Q: What does DFT-r2SCAN give for the (131) surface of Ca5Sn2 (space group Cccm)?
A: The surface energy γ is 0.6 J m-2.

Task: estimate the r2SCAN+U+rVV10 result for Ni5(TeO3)4Br2 (space group C2/c).
Answer: maximum magnetic moment on an individual atom 1.70 μ_B, net magnetization 0.00 T and energy by which FM order is favored over the best competing order -6 meV per magnetic atom

Task: estimate the r2SCAN+rVV10 result for SnTe2 (space group P-3m1).
Answer: incompressibility 22 GPa

Q: What does DFT-HSE06 give for orthorhombic CaTiO3 (space group Pnma)?
A: The calculated band gap E_g is 3.9 eV.
In experiments on it, the band gap is 3.4 eV (ceramic, approximate).

Task: estimate the DFT-r2SCAN result for the (110) surface of Sr2BiVO6 (space group Cmc21).
Answer: surface energy γ 0.7 J m-2

Task: estimate the DFT-r2SCAN result for a (0001) slab of Li5Ga4 (space group P-3m1).
Answer: adsorption energy of intact H2O (r²SCAN) -0.64 eV

Task: estimate the DFT-r2SCAN result for Li3ScO3 (space group R-3).
Answer: modulus of rigidity (G) 78 GPa and modulus of elasticity in tension 189 GPa

Task: estimate the RPBE result for a (11-2) slab of Mn5Si (space group C2/m) (remark: relaxed again to a b axis 12% shorter than its try's).
Answer: energy of hydrogen adsorption with the revised Perdew–Burke–Ernzerhof (RPBE) functional -0.69 eV, energy of nitrogen adsorption with the revised Perdew–Burke–Ernzerhof (RPBE) functional -0.95 eV and RPBE adsorption energy of H relative to that of N 0.259 eV